Simulation summary

Mg-Bi compound Mg₈Bi (I4/mmm), (100) slab, 19.4-Å-thick slab by r²SCAN (remark: doubtful) → electronic DOS in a window of about ±0.2 eV centered on the Fermi energy 0.371 states/eV per atom
rubidium titanium fluoride (Rb₂TiF₅) (Immm), (010) slab, 9.5-Å-thick slab by r²SCAN → electronic DOS in a window of about ±0.2 eV centered on the Fermi energy 0.162 states/eV per atom, spin polarisation near the Fermi level 99.94 %, maximum site-projected spin moment 0.962 μ_B
La-Sc-Zn compound LaScZn₂ (P4/mmm) by HSE12s → electronic DOS in a window of about ±0.2 eV centered on the Fermi energy 0.868 states/eV per atom, avg. Fermi velocity v_F 3.031 10⁵ m/s
Sr-Ca-Mg compound SrCa₄Mg, (110)-oriented film, ≈8-Å-thick layer with the outermost Ca substituted by Cd, indices in the ordered crystal's lattice basis by GGA-PBEsol → electronic DOS in a window of about ±0.2 eV centered on the Fermi energy 0.890 states/eV per atom